Within r²SCAN+rVV10, La5Y3As8 (R-3m) (remark: metallic, and in good metals electrons carry most of the heat) is found to have a ratio of bulk to shear moduli (K/G) of 1.56, a longitudinal sound velocity of 4.89 km/s, a transverse sound velocity of 2.87 km/s, a mean acoustic wave velocity of 3.19 km/s, a Debye temperature of 314 K and a κ_min of 0.65 W/(m·K).
Ac1 Cr1 O3 (Pm-3m) was studied in r²SCAN+U, where its electron occupation of the 3d subshell per chromium atom equals 4.1, its mean energy of the filled chromium 3d states measured from the valence band edge equals -2.38 eV, its electron occupation of the 6d subshell per actinium atom equals 1.0, its mean energy of the filled actinium 6d states measured from the valence band edge equals -3.60 eV, its electron occupation of the 5f subshell per actinium atom equals 0.4 and its mean energy of the filled actinium 5f states measured from the valence band edge equals -3.16 eV.
Within DFT (r2SCAN), γ-dysprosium(III) hydride is found to have an elastic stiffness C11 of 198 GPa, an elastic stiffness C12 of 56.2 GPa, an elastic stiffness C13 of 20.0 GPa, an elastic stiffness C33 of 182 GPa, an elastic stiffness C44 of 40.9 GPa and an elastic stiffness C14 of -1.5 GPa.
UNH (R-3m) was studied in DFT (r2SCAN), where its enthalpy of formation equals -1.2 eV atom⁻¹.
Al1 B2 Co2 (Cmmm) was studied in DFT (r2SCAN), where its unscreened free-electron (Drude) plasma energy equals 3.69 eV, its solar absorptance at zero transmittance equals 50 %, its luminous transmittance of a 10 nm thick film equals 39 % and its ⟨ε2^inter⟩ (800–2500 nm) equals 26.
Within DFT (r2SCAN), Cu1 Ni3 (Cmmm) is found to have a Re(ε) at 633 nm of -13 and an ε2 at 633 nm of 19.
Within DFT (r2SCAN), Hf1 Se4 Zr2 (C2/m) is found to have a wavelength of the reflectance dip of 520 nm and a dip reflectance of 21 %.
Ag2 Cu1 K1 Se2 (C2/m) was studied in hybrid DFT (HSE06), where its computed Eg^dir equals 0.75 eV, its computed Eg (with SOC) equals 0.65 eV and its computed Eg^dir (with SOC) equals 0.72 eV.